Formula & Space group & System & Functional & Average DOS within approximately ±0.2 eV of the Fermi level [states/eV per atom] \\
\hline
CdAlB4 & Immm & on the lattice of MgAlB4 & MVS & 0.111 \\
HfTaNbC2 & Imm2 & +2% biaxial strain in the (001) plane, other dimensions held & r2SCAN+SOC & 0.305 \\